Computed values

A vacancy of Ga in beta-Ga2O3 in C2/m (charge +1, spin 1, on the Ga site with 4 O at a mean 1.84 Å, about C1 symmetry, nucleus: Ga with 4 O at 1.80 to 1.99 Å, 6.39 Å from the atom with the most spin) was studied in PBEsol on HSE06 geometries (remark: a lower, rearranged state exists; the state is in doubt; the isotropic part lacks core polarization), where its isotropic ⁶⁹Ga hyperfine coupling a equals -16.1 MHz and its axial ⁶⁹Ga hyperfine coupling b (A∥ = a + 2b) equals 0.72 MHz.

Within DD-PBE0 on HSE06 geometries, Co in an interstitial position in GaN (charge +2, spin 3/2, about C3v symmetry, nucleus: Ga with 4 N at 1.93 to 2.00 Å, 4.04 Å from the atom with the most spin, mean of 3 alike) (remark: the isotropic part lacks core polarization) is found to have an isotropic ⁶⁹Ga hyperfine coupling a of 5.81 MHz and an axial ⁶⁹Ga hyperfine coupling b (A∥ = a + 2b) of 1.02 MHz.

Within PBEsol on HSE06 geometries, the Ga–vacancy complex (Ga_Zn–V_In) in InGaZnO₄ in P2/m (Ga and Zn ordered in rows, charge -1, spin 1/2, on the In site with 6 O at a mean 2.19 Å, about Cs symmetry, nucleus: Ga with 5 O at 1.85 to 2.17 Å, 4.63 Å from the atom with the most spin, mean of 2 alike) (remark: the isotropic part lacks core polarization) is found to have an isotropic ⁶⁹Ga hyperfine coupling a of -9.79 MHz and an axial ⁶⁹Ga hyperfine coupling b (A∥ = a + 2b) of 0.45 MHz.

C in an interstitial position in GaAs (charge 0, spin 1, about Cs symmetry, nucleus: Ga with 1 C at 1.97 Å and 3 As at 2.43 to 2.54 Å, 1.97 Å from the atom with the most spin, the lower in isotropic coupling's size of 2 such) was studied in PBEsol on HSE06 geometries (remark: the isotropic part lacks core polarization), where its isotropic ⁶⁹Ga hyperfine coupling a equals 96.2 MHz and its axial ⁶⁹Ga hyperfine coupling b (A∥ = a + 2b) equals 4.10 MHz.

Within HSE06, a Ga-on-Si substitution in alpha-quartz SiO₂ (charge 0, spin 1/2, about C1 symmetry, nucleus: Ga with 4 O at 1.76 to 2.00 Å, part of the defect, 2.0 Å from the atom with the most spin) (remark: HSE06, which gave the structure, may spread the hole too far; the isotropic part lacks core polarization) is found to have an isotropic ⁶⁹Ga hyperfine coupling a of -37.9 MHz and an axial ⁶⁹Ga hyperfine coupling b (A∥ = a + 2b) of -1.26 MHz.

Within r²SCAN on HSE06 geometries, a gallium–phosphorus divacancy (V_Ga–V_P) in GaP (charge -3, spin 1/2, about Cs symmetry, nucleus: Ga with 3 P at 2.42 to 2.53 Å and 1 Ga at 2.82 Å, 3.46 Å from the atom with the most spin, mean of 2 alike) (remark: the isotropic part lacks core polarization; in a test radical the isotropic part was over 25% off the all-electron value) is found to have an isotropic ⁶⁹Ga hyperfine coupling a of 265 MHz and an axial ⁶⁹Ga hyperfine coupling b (A∥ = a + 2b) of 11.6 MHz.